La_W substitutional defect in amorphous W<sub>2</sub>N, mean of the per-site values by r²SCAN (remark: not checked against measurements; a learned potential made the glass) => site-substitution energy against elemental bulk La and W 2.00 eV
perovskite (SrTiO<sub>3</sub>)_8 containing 4 substitutional Ba at Sr positions, one quasi-random cell, (111) film at +2% biaxial strain, space group Cc by r²SCAN+rVV10 (remark: not checked against measurements; for one orientation of the dopants) => strain energy relative to the unstrained cell 46.7 meV per formula unit, mean in-plane stress (positive for tension) 5.8 GPa
gas-phase reaction AlMe2(NEt2) → AlHMe2 + EtN=CHMe by CCSD(T)//PBE0-D3(BJ) (remark: not checked against measurements) => enthalpy change of the reaction at 298 K 165.9 kJ/mol
clean Si(001)-2x1, Ge top layer, reaction SiH2Cl2(g) → SiH2Cl* + Cl* (dissociative adsorption; the two halves go to facing atoms of two dimer rows) at whichever two nearby dimer atoms give the lowest path (bare Ge and bare Ge), in-plane supercell area 2.36 nm² by r²SCAN+rVV10 (remark: this method missed its lab check on barriers; no saddle was found; the barrier from the intact adsorbed state is unknown) => activation barrier relative to the start of the reaction pathway 0.00 eV
reaction Ir(CH2CHCHCH2)(Cp)* + H* → Ir(CH2CHCHCH2)* + CpH* on Ir(211) by harmonic transition-state theory on r²SCAN+rVV10//rev-vdW-DF2 (remark: the same calculation in rev-vdW-DF2 missed its lab check on barriers; the barrier may be far too high, as the path may not begin at the reactant's lowest pose; DFT didn't follow the whole path) => log10 of the forward rate constant in s⁻¹ at 200 °C, per site at unit coverages -14.3, log10 of the forward rate constant in s⁻¹ at 300 °C, per site at unit coverages -9.5, log10 of the forward rate constant in s⁻¹ at 400 °C, per site at unit coverages -6.2, log10 of the reverse reaction rate per site in s⁻¹ at unit coverages and 300 °C -22.1
amorphous InGaZnO_x (In/Ga/Zn molar ratio 5/1/3), In atom (with a share of the trapped electrons; neighbours O at 2.12, 2.33 and 2.40 Å; H at 2.43 Å; nearest metal In at 2.84 Å; 1.89 Å from the defect) at an O vacancy holding one H (charge -1; as H on metal; the missing O was bonded to 3 In and 1 Zn; nearest metals In at 1.9 Å, Zn at 2.3 Å, In at 2.3 Å, In at 2.5 Å and In at 3.7 Å) by LAK ΔSCF on r²SCAN geometries (remark: not checked against measurements; a learned potential made the glass; it may ionize in a larger cell; metals trap two of the electrons, and in HSE06 such forms are almost never as stable as charge +1; without the cell's charged background, about 0.2 eV higher per unit of positive charge) => In 3d BE shift vs. mean In BE of the defect-free film -0.33 eV
Ge(100)-(2×1):H with one H bonded to each Ge of every dimer, band of the Hf-N stretch of N bonded to two C and Hf (mixed with the rock of CH3 bonded to N; the lower in wavenumber of 2 such; one mode per cell) at the reacting site after the step Ge-H* + Hf(NEtMe)4 → Ge-Hf(NEtMe)3* + HNEtMe, 1.3 nm² per periodic cell by r²SCAN+rVV10 (remark: the product may have lower forms) => average length of the bonds undergoing the stretching vibration 2.006 angstrom, longitudinal interatomic force constant (Cartesian IFC) of the bond 19.7 eV/Å², weight of the assigned motion in the band 40 %
α-quartz silicon dioxide, missing silicon atom, charge -3, spin 1/2, about C1 symmetry, nucleus: O with 2 Si at 1.59 to 1.65 Å, 4.97 Å from the atom with the most spin by HSE06 (remark: HSE06, which gave the structure, may spread the hole too far) => ¹⁷O HFC principal value A<sub>ii</sub> (lowest in magnitude) -8.96 MHz, ¹⁷O A-tensor eigenvalue of intermediate magnitude -9.04 MHz, ¹⁷O principal hyperfine coupling constant (largest in magnitude) -15.1 MHz, core-polarization contribution to the ¹⁷O isotropic hyperfine coupling constant 1.34 MHz
gas-phase dissociative ionization e⁻ + GeH(vinyl) → GeH + C2H3⁺ + 2 e⁻ by B2GP-PLYP-D3(BJ)//ωB97X-D3(BJ) (remark: not checked against measurements) => 0 K thermochemical threshold energy 11.77 eV
isolated slab with 8 metal-atom layers built from bulk ferroelectric Pca21 ZrO<sub>2</sub> in the (101) orientation, c as the polar axis, biaxial strain of +3%, no adsorbates by PBEsol on r²SCAN+rVV10 geometries (remark: not checked against measurements) => E<sub>bulk</sub>(parent crystal, same strain) − E<sub>bulk</sub>(monoclinic P21/c, unstrained) 120.7 meV per cation
indium zinc oxide (amorphous, 1 In per 3 Zn), O atom (bonded to 3 In and 1 Zn; 2.82 Å from the defect) at interstitial H (charge -1; as a hydroxyl; nearest metals Zn at 2.2 Å, Zn at 2.4 Å, Zn at 2.4 Å, In at 2.6 Å and Zn at 2.7 Å) by LAK on r²SCAN geometries (remark: such values missed their lab check; a learned potential made the glass; it may ionize in a larger cell; metals trap two of the electrons, and in HSE06 such forms are almost never as stable as charge +1; includes a lasting rearrangement of the glass; the sign means little, as η is near 1) => C_Q (e²qQ/h) of ¹⁷O -1.94 MHz
gaseous i-Si4H10⁻, doublet, anion of: isotetrasilane by ωB97X-D3(BJ) => lowest Hirshfeld spin population on one silyl ligand 0.05, highest Hirshfeld spin population on one silyl ligand 0.30
clean Ta(110) slab, etch step HF(g) → F (on 3 Ta) + H (on 3 Ta) (HF breaking its H-F bond), 1.23 nm² slab cell by r²SCAN+rVV10 => zero-point correction to the adsorption energy before reaction 0 eV, zero-point vibrational energy correction to the reaction energy, separated reactants to product -0.02 eV
N in hcp Ru at the symmetric tilt grain boundary with boundary plane (11-24) and rotation axis [1-100], areal solute density 1/0.65 nm⁻² by PBEsol (remark: only its sign in r2SCAN was checked against measurements) => solute-induced change in the work of separation per solute atom in the Rice-Wang model, solute staying where cleavage leaves it (negative = embrittling) -0.98 eV
the gas-phase dissociation Ga(EtCp)Me2 → GaMe2 + EtCp by PBE0-D3(BJ)//ωB97X-D3(BJ) (remark: not checked against measurements) => dissociation energy at 0 K 2.85 eV
gas-phase dissociation InMe2Et⁺ → InMeEt⁺ + CH3 by ωB97M-V//ωB97X-D3(BJ) (remark: not checked against measurements) => reaction energy for dissociation at 0 K 0.86 eV
a free-standing (0001) film of 8 cation layers cut from layered hexagonal (P63/mmc) AlN, indexed on a 3.3 × 3.3 × 4.1 Å cell, bare by r²SCAN+rVV10 (remark: this method missed its lab check) => surface relaxation of the metal-layer spacing d_1,2 compared with the bulk crystal (first layer outermost, mean of both surfaces) -2.8 %, surface relaxation of the metal-layer spacing d_2,3 compared with the bulk crystal (first layer outermost, mean of both surfaces) 0.6 %, surface relaxation of the metal-layer spacing d_3,4 compared with the bulk crystal (first layer outermost, mean of both surfaces) 0.0 %, surface relaxation of the metal-layer spacing d_4,5 compared with the bulk crystal (first layer outermost, mean of both surfaces) 0.1 %
polar Pca2₁ orthorhombic HfO<sub>2</sub>, single-domain (111) epitaxial film at +1% in-plane biaxial strain, 1 ∥ long axis, 3 ∥ polarization defined relative to the fluorite phase by r²SCAN+rVV10 (remark: not checked against measurements) => elastic constant C<sub>44</sub> 96 GPa, elastic constant C<sub>55</sub> 92 GPa, elastic constant C<sub>66</sub> 135 GPa
the gas-phase ion-pair formation e⁻ + RuCp(allyl) → Ru(allyl)⁺ + Cp⁻ + e⁻ by ωB97M-V//ωB97X-D3(BJ) (remark: not checked against measurements) => 0 K thermochemical threshold energy 9.05 eV
fluorinated α-Al<sub>2</sub>O<sub>3</sub>(0001) (15.3 bridging F nm⁻²) after exchange of 0.7 O nm⁻² for 2 F apiece, 1.37 nm² slab cell by r²SCAN+rVV10 (remark: a rebuilt layer, which a real surface needn't reach; from a provisional projection) => initial average ICOHP of the back bonds to fluorine and oxygen left intact by the modification, for surface aluminum that binds 1 of the introduced fluorine atoms -4.71 eV, average ICOHP of intact back bonds to F and O after modification, for surface Al bonded to 1 added F -5.05 eV
gaseous SnCl3(NMe2), name: trichloro(dimethylamido)tin by r²SCAN-D4//ωB97X-D3(BJ) (remark: not checked against measurements) => vertical ionization potential 8.75 eV, IE_ad 8.05 eV, EA_vert 0.65 eV, electron affinity E(optimized neutral) − E(optimized anion) 2.14 eV, vertical photodetachment energy of the anion 3.16 eV
amorphous In-Ga-Zn oxide (In:Ga:Zn = 3:2:1), O atom (neighbours Ga at 1.87 Å (which has 3 O), Ga at 1.87 Å (4 O), Zn at 1.93 Å (4 O); 3.17 Å from the defect) at an O vacancy (charge +1; the missing O was bonded to 1 In, 1 Ga and 1 Zn; nearest metals Ga at 1.9 Å, Zn at 2.5 Å, In at 2.6 Å, In at 3.1 Å and Ga at 3.4 Å) by r²SCAN (remark: not checked against measurements; a learned potential made the glass; it may ionize in a larger cell; this form is never the stable one in HSE06) => isotropic ¹⁷O hyperfine constant a<sub>iso</sub> -56.6 MHz, principal ¹⁷O HFCC (smallest in magnitude) -47.7 MHz, ¹⁷O hyperfine tensor eigenvalue of second-largest magnitude -48.0 MHz, principal ¹⁷O hyperfine coupling constant of largest magnitude -73.9 MHz
polar orthorhombic (Pca21) HfO2 with Mo on 6.25% of the cation sites and compensating vacancies on 3.12% of the cation sites, stress-free, one quasi-random Hf29Mo2O64 cell by HSE06 (remark: not checked against measurements) => Hill bulk modulus, B<sub>H</sub> 158 GPa, G<sub>H</sub> 97 GPa
the reaction CHCC* → CH* + C2* on Al-terminated Al3Ta(110) by r²SCAN+rVV10//rev-vdW-DF2 (remark: not checked against measurements) => reaction energy with each species adsorbed separately 1.54 eV